[MS-PBEl] monoclinic K2HgTe2 (C2/m), (0 0 1)-oriented surface, 8.4-Å-thick slab: ionization energy = 4.0 eV
[HSE06] rhombohedral TiTaNb2C3 (R3m), (11-20)-oriented surface, 4.7-Å-thick slab (remark: doubtful: it includes the strain energy of another functional's geometry): surface energy = 3.5 J/m2
[PBEsol] hexagonal Ba4OBr6 (P63mc), Y substitutional on Ba (10-fold site), on 1 of 16 sublattice sites (remark: doubtful: two programs disagree under PBEsol): largest spin moment on one atom = 0.110 μB
[MACE-MPA-0 (machine-learned potential)] orthorhombic WMo2VSe8 (Pmm2), neutral H interstitial, 24 atoms per supercell, pure elements as reference (remark: doubtful: it includes the strain energy of another functional's geometry): formation energy = 0.5 eV